Simulation summary

In2B3NSb4 (R3m) by PBEsol -> volume 19.8 A^3/atom
CuMg5Rh (P4/mmm, #123) by TM -> heat of formation -0.05 eV per atom
Ba2Ag4In3Ga (P-4m2), +1% uniaxial strain along [110] by PBEsol -> volume 25.3 A^3/atom
Pb3STe4Zn2 (R3m, #160) by optPBE-vdW -> calculated bandgap 0.31 eV
S8Ti5Zr (Cmmm, #65) by r2SCAN -> density of states N(E) averaged over approximately EF ± 0.4 eV 0.717 states/eV per atom
Mn3V5 (P4/mmm, #123) by PBEsol -> volume 11.8 A^3/atom
Cs3F6Lu (Fm-3m, #225) by PBE0 -> calculated bandgap 8.32 eV
beta-PtTi by HSE06 -> density of states N(E) averaged over approximately EF ± 0.2 eV 0.887 states/eV per atom, ⟨vF⟩ 5.398 10⁵ m/s
Mg2AlVO6 (R3) by GW (G₀W₀@HSE06) -> calculated bandgap 4.39 eV
C2H6N4Se2 (P21/c, #14), under an applied pressure of 3 GPa by HSE06+D3 -> lowest optical-branch frequency at the BZ center (negative for an imaginary mode) 66.35 1/cm
Mg3Te4Y (Cmmm, #65) by HSE06 (remark: doubtful: it includes the strain energy of another functional's geometry) -> heat of formation -1.07 eV per atom
HgNb3Ta2 (Cmmm, #65) by HSE06 -> density of states N(E) averaged over approximately EF ± 0.2 eV 0.798 states/eV per atom, isotropic shear modulus μ (Hill approximation) 51.67 GPa, aggregate Young's modulus Y (VRH) 141.3 GPa, isotropic Poisson ratio (VRH) 0.367, isotropic aggregate VP 4.381 km/s, vt (polycrystal) 2.006 km/s